{"compound": "Ga2GeO6Zn", "space_group": "P-3m1", "method": "rVV10", "bulk modulus B0 [GPa]": 83}
{"compound": "N2TiWZr2", "space_group": "Amm2", "method": "MS0", "remark": "doubtful: it includes the strain energy of another functional's geometry", "formation enthalpy [eV/atom]": -1.0}